DFT results

formula & symmetry & case & functional & remark & result \\
\hline
ordered ZrSe$_{0.25}$S$_{1.75}$ & R3m & - & HSE06 hybrid DFT & - & ΔH$_f$ -1.70 eV atom⁻¹ \\
Sc$_3$Pt$_7$Si$_4$ & P$\bar{1}$ & - & HSE06 hybrid DFT & - & N(E) within ~0.4 eV of E$_F$ 0.302 states/eV per atom \\
Mn$_3$Co$_2$(110) slab & C2/m & film thickness 8.8 Å & PET-OMat-S (machine-learned potential) & - & surface energy per unit area 2.79 J/m² \\
Co2AgCu2Al5 & Cm & - & optB88-vdW & - & N(E) within ~0.2 eV of E$_F$ 0.396 states/eV per atom \\
ordered Cd$_{0.5}$Zn$_{0.5}$Se$_{0.25}$Te$_{0.75}$ & P$\bar{4}$m2 & Bi$_{\mathrm{Te}}$ center (next to 4 Cd), substituted fraction x = 1/12 & r2SCAN meta-GGA & - & cell length a 4.357 Å; lattice parameter c 12.73 Å; ⟨d$_{NN}$⟩ (dopant site, 4-fold coordination) 2.838 Å; volume change per atom 0.216 % \\
β-BaZrF$_6$(110) slab & - & film thickness 9.5 Å & r2SCAN meta-GGA & - & calculated E$_g$ (direct) 6.957 eV \\
SrAlVO$_5$ & C2/c & Vac$_{\mathrm{O}}^{0}$ center (3-fold site), supercell size: 32 atoms, reference: pure elements & GGA-PBEsol & - & defect formation energy 4.77 eV \\
LiSrAs & Pnma & - & BEEF-vdW & doubtful: it includes the strain energy of another functional's geometry & ΔH$_f$ -1.03 eV atom⁻¹ \\
AgS2 & P2/c & neutral S vacancy (site 2 of 2), 24-atom cell & HSE06 hybrid DFT & - & calculated largest eigenvalue gap in the neighborhood of the Fermi level 1.421 eV; calculated occupied-unoccupied gap 0.133 eV \\
AgAlTe$_2$ & I$\bar{4}$2d & Ru$_{\mathrm{Ag}}$ center, substituted fraction x = 1/8 & GGA-PBEsol & doubtful & substitution energy E$_{sub}$ 2.67 eV \\
TiPdSi(001) slab & Pnma & film thickness 14.7 Å & SCAN+rVV10 & - & calculated band gap 0.00 eV \\
Ag$_6$ZnGa$_5$ & C2/m & Ga$_{\mathrm{Ag}}^{0}$ center (site 2 of 2), supercell size: 36 atoms, reference: pure elements & GGA-PBEsol & - & defect formation energy 0.14 eV \\